Q: What does transition-state theory on r²SCAN+rVV10 give for the reaction Ti-O + CH3OH → Ti-OCH3 + H-O of one molecule with one Ti-O bond in amorphous TiO2 (at one 2.08 Å bond picked for a low transition state, with the attacked Ti bonded to 5 O, and the leaving O to 2 Ti at an angle of 143° to the bond) (remark: not checked against measurements; a learned potential made the glass; other bonds change too; the attacked bond doesn't fully break; no tunnelling or back reaction)?
A: The log10 of the pre-exponential factor in s⁻¹ at 25 °C, including the zero-point contribution is 14.9, the log10 of the pre-exponential factor in s⁻¹ at 400 °C, including the zero-point contribution is 13.7 and the log10 of the pre-exponential factor in s⁻¹ at 900 °C, including the zero-point contribution is 13.3.

Task: estimate the rev-vdW-DF2 result for the bond-breaking step CH3CH2OH* → CH2CH2OH* + hydrogen adatom on ruthenium (0001) with a preadsorbed PF3 density of 2.9 nm⁻² (1.02 nm² cell) (remark: this method missed its lab check on clean surfaces' barriers; any barrier to entering the layer is left out).
Answer: Ea,app (from the gas-phase reactant) -0.40 eV

Task: estimate the PBEsol ΔSCF on r²SCAN geometries result for an N atom (bonded to 6 Ti at 2.13 to 2.17 Å; 3.0 Å from the defect's centre; 3.5 Å into the electrode from the electrode's outer plane that the polarization points away from) at an N vacancy (3.5 Å into the electrode from the electrode's outer plane that the polarization points towards) in a stack of orthorhombic Hf0.5Zr0.5O2 thin film between (111)-oriented TiN electrodes, with 5.6 additional oxygen atoms per square nanometer (remark: atoms' shifts narrowly missed their lab check; one small model of the interface; the oxide has a head-to-head domain wall).
Answer: EB(N 1s, with defect) − EB(N 1s, same atom without defect) 0.08 eV, N 1s initial-state shift referenced to the same atom without the defect 0.06 eV and final-state (screening) contribution to the N 1s binding energy shift relative to the same atom in the defect-free structure 0.02 eV

Task: estimate the RPBE//rev-vdW-DF2 result for the reaction Hf(CpH)(NH2)Cl* → Hf(CpH)Cl* + NH2* on Hf/N-terminated HfN(100).
Answer: activation energy (Ea) relative to the adsorbed reactant state 1.12 eV

Q: What does ωB97X-D3(BJ) give for the gas-phase addition WOF4 + H2S → W(OH)(SH)F4?
A: The first reactant's Hirshfeld charge on tungsten is 1.01 e, the length of the hydrogen–sulfur bond that reacts in the second reactant is 1.34 Å and the Mayer bond index for the H-S bond that reacts in the second reactant is 0.99.

Task: estimate the transition-state theory on r²SCAN+rVV10 result for a single Pb adatom on monolayer h-BN (remark: this method missed its lab check on barriers).
Answer: rate constant k_hop(25 °C) per path, easiest direction 3.5e+09 s⁻¹, rate constant k_hop(100 °C) per path, easiest direction 1.2e+10 s⁻¹ and rate constant k_hop(250 °C) per path, easiest direction 4.9e+10 s⁻¹

Q: What does r²SCAN+rVV10 give for the etch step COF2(g) → COF (on 1 P) + F (on 1 In) (COF2 breaking its C-F bond) on clean (110) surface of InP (1.47 nm² cell) (remark: not checked against measurements)?
A: The reaction energy ΔEr from the isolated reactants to the product is -1.10 eV.

Q: What does r²SCAN+rVV10 give for a shorted MIM structure with nickel-terminated NiAl(001) plates and a (001)-oriented P4mm PbZr0.5Ti0.5O3 insulator (16 cation planes thick, ending in (Zr,Ti)O2 below and PbO above, ordered alloy, CsCl-type NiAl strained to fit the film, abrupt single-domain model, polarized toward the top interface) (remark: not checked against measurements)?
A: The Ez in the film (+z along the out-of-plane polarization) is -2.1 MV/cm.

Q: What does HSE06 ΔSCF on r²SCAN+rVV10 geometries give for a C atom (in C5H7O2; bonded to 3 H and C; one of 2 alike) of reacted acetylacetone (enol) (split into C5H7O2 (on Y) and H (on O)) on hydroxylated bixbyite Y2O3(111), with 3.1 bridging OH per nm² (coverage 0.52 per nm²) (remark: not checked against measurements; other products may be lower)?
A: The ΔBE(C 1s) relative to the C bonded to 3 H and C in gaseous acacH, average of 2 such atoms is -1.50 eV.

Task: estimate the ωB97M-V//r²SCAN+rVV10 result for the reaction BH3(g) + Cl* → BH2* + HCl(g) (exchange with a surface group; the two bonds swap partners) at a surface Ge atom next to Ge on Cl-covered Si(001)-2×1 (2.36 nm² cell) (remark: not checked against measurements).
Answer: E(separated products) − E(separated reactants) 0.43 eV

Task: estimate the PBEsol on r²SCAN geometries result for one impact of a neutral 25 eV O atom on W(110) without adsorbates (incident along the normal, on a line that passes 0.87 Å from W at the top and 0.84 Å from W 2.1 Å below the top, slab at 0 K, at the moment of the greatest force on the projectile) (remark: not checked against measurements; one trajectory, not a mean).
Answer: potential energy with respect to the substrate at rest and the projectile at infinite separation 9.67 eV

Task: estimate the HSE result for O-deficient site (V_O) with added N close to the a-SiO2/a-InGaZnO4 interface (3.1 Å into the amorphous InGaZnO4 from interface 2) (remark: one site in one model; this method missed its lab check).
Answer: a_iso (14N, atom with the most spin, q = +3) 24.3 MHz